First-principles data

## ZrSeTe in P3m1, two-dimensional (2D) nanosheet, 2-layer
PBE+D3(BJ) results
cleavage energy: 0.51 J m-2

## scandium aluminum nitride (Sc2AlN3) in I4/mmm, (110) slab, 8.8 Å thick
rev-vdW-DF2 results
VBM depth below vacuum: 3.89 eV

## CsICl2 in R-3m
HSE06@PBE results
computed minimum direct energy gap: 3.546 eV

## intermetallic RhCuAl4 (100) in I422, 6.0 Å thick
DFT-PBE results
E_vac − E_F: 4.10 eV

## scandium indium nitride (Sc3InN4) in P4/mmm, silicon replacing indium, 1 in every 4 substituted
DFT-PBEsol results
a: 3.164 Å
c: 8.998 Å
⟨d_NN⟩ (dopant site, 6-fold coordination): 2.057 Å
relative change in volume per atom: -2.644 %

## B20 RuGe in P213, (001) surface, 9.7 Å film
DFT-PBEsol results
E_vac − E_F: 4.66 eV

## intermetallic Li3YBi2 (10-10) in P-3m1, 12.1 Å thick
DFT-PBE results
surface energy σ: 0.79 J m-2

## Si2CGe in R3m, B substituting for C, 1 in 7
DFT-PBEsol results
N(E) within ~0.4 eV of E_F: 0.206 states/eV per atom

## cotunnite-type CaF2 (010), 7.1 Å thick
DFT-PBEsol results
VBM depth below vacuum: 7.89 eV
observed: CaF2 (Fm-3m): ionisation energy = 11.96 eV (printed as work function, Fermi energy plus half the gap)

## CdSnSi2O7 in C2
PBE+D3(BJ) results
computed bandgap: 2.61 eV

## HfNiSi2 in Pmn21
SevenNet-l3i5 (machine-learned potential) results
K_0: 151 GPa

## ZrMo2S6 in Cm, sheet, 1 layer
PET-MAD-S 1.6 (machine-learned potential) results
remark: doubtful: it includes the strain energy of another functional's geometry
E_f: -1.14 eV per atom

## MgMnTe2 in P3m1, neutral Mg vacancy (site 1 of 3), 36-atom cell, from the pure elements
SevenNet-0 (machine-learned potential) results
defect formation energy: 2.11 eV

## magnesium zinc oxide (Mg5Zn2O7) in C2/m, (001) slab, 13.2 Å thick
DFT (r2SCAN) results
computed bandgap: 2.55 eV

## Zn2HfSnO6 in P21/c, (010) surface, 5.4 Å film
MACE-MPA-0 (machine-learned potential) results
surface energy σ: 0.97 J m-2

## orthorhombic Ba2LaCu3O7, nitrogen replacing oxygen (site 4 of 4), 1 in every 14 substituted
MACE-MPA-0 (machine-learned potential) results
substitution energy: 4.15 eV